First-principles data

Within r²SCAN on HSE06 geometries, the Lu_Hf-Nb_Hf complex in m-HfO2 (charge +1, spin 1/2, about C1 symmetry, nucleus: Nb with 7 O at 1.89 to 2.25 Å, part of the defect, 3.7 Å from the atom with the most spin) is found to have a spin density integrated over the atom's Voronoi cell of -0.003 electrons. The reaction GeCl4(g) → GeCl3* + Cl* (dissociative adsorption) at neighbouring atoms of two dimers in one row (bare Si and bare Si) on otherwise H-terminated Si(001)-(2×1) (2.36 nm² cell) was studied in transition-state theory on r²SCAN+rVV10 (remark: this method missed its lab check on barriers; a lower path may exist), where its common logarithm of the rate constant in s⁻¹ for the adsorbed reactant to cross the barrier at 800 °C equals 11.7 and its common logarithm of the rate constant in s⁻¹ for the adsorbed reactant to cross the barrier at 1000 °C equals 11.8. Within PBE0-D3(BJ)//ωB97X-D3(BJ), the gas-phase protolysis RhCl(PF3)2 + (CH3)2NNH2 → Rh(CH3N(CH3)NH)(PF3)2 + HCl (remark: the same calculation in ωB97M-V missed its lab check on activation energies; the saddle lies below the separated products) is found to have an activation enthalpy ΔH‡ at 298 K for the singlet pathway from isolated reactants of -62.0 kJ mol⁻¹. Within LDA + Landauer transport, solute Mn at the Σ11 (332) [1-10] symmetric tilt boundary of a bcc Mo bicrystal (substituting for Mo, 1.07 solute atoms per nm²) (remark: the same calculation in r2SCAN missed its lab check on pure metals' clean boundaries; what a magnetic solute adds depends strongly on the functional; the functionals differ on the solute's moment; may not be converged; its magnetic state is unsure) is found to have an excess specific resistance relative to the clean boundary of -0.027 fΩ m², a specific resistance (resistance × area) of 0.842 fΩ m², an average probability of electron reflection of 51.5 % and a Landauer conductance per unit area of 0.6123 ×10¹⁵ S/m². a 5-atom Mn cluster on clean beta-phase Mo2N(001) (unreacted with the surface) was studied in r²SCAN+rVV10 (remark: this method missed its lab check; rests on an intact structure that is metastable against reacting with the surface; the slab's magnetism may be an artefact), where its energy change on going from the flat-lying to the heaped or upright form equals 0.68 eV. N diffusion along the coincidence interface of Rh(111) with TiN(001) (matched at 16:11 surface cells, rotated by 4.3°, TiN strained by 2.4% and -0.8%) was studied in RPBE (remark: the same calculation in r2SCAN missed its lab check; an idealized interface), where its Q along [-101] (formation + migration) equals 1.10 eV, its Q along [1-21] (formation + migration) equals 1.10 eV, its minimum activation energy over directions, referenced to bulk diffusion equals -0.03 eV and its activation energy in the easiest direction minus the bulk value, plus the segregation energy equals -1.18 eV. Within r2SCAN meta-GGA, the polar Pca2₁ phase of Hf0.5Zr0.5O2 with 6.25 cat.% Zn and 6.25 cat.% W (stress-free, one quasi-random Hf14Zr14Zn2W2O64 cell) (remark: not checked against measurements) is found to have a mean optical dielectric constant of 4.99. the Ru(acac)2(CO)2* → Ru(acac)2(CO)* + CO* step on ruthenium (10-15) bearing 8.9 adsorbed H atoms per nm² (1.69 nm² cell, acac: acetylacetonate) was studied in optB88-vdW//rev-vdW-DF2 (remark: the same calculation in rev-vdW-DF2 missed its lab check on clean surfaces' barriers), where its transition-state energy relative to the adsorbed reactant equals 0.05 eV.